formula & system & theory & remark & isotropic ²⁷Al hyperfine coupling a [MHz] & axial ²⁷Al hyperfine coupling b (A∥ = a + 2b) [MHz] \\
\hline
wurtzite aluminum nitride & Si_Al-Ge_Al complex, charge -1, spin 1/2, about Cs symmetry, nucleus: Al with 4 N at 1.87 to 1.92 Å, 2.86 Å from the atom with the most spin, mean of 2 alike & r2SCAN on HSE06 geometries & this charge is never the stable one; the isotropic part lacks core polarization & -7.34 & 3.12 \\